Calculated properties

Task: estimate the DFT (r2SCAN) result for Y2Mn2CoRuGe4 (C222).
Answer: density 7.200 g cm⁻³, average nearest-neighbor distance 2.555 Å, unit cell dimension a 5.653 Å, unit-cell edge length b 10.66 Å, cell length c 5.653 Å and ⟨dNN⟩ (Ru site, 4-fold coordination) 2.473 Å

Q: What does hybrid DFT (HSE06) give for Sc2ZrAgCu2Al3 (Amm2)?
A: The average volume per atom is 17.5 A^3/atom.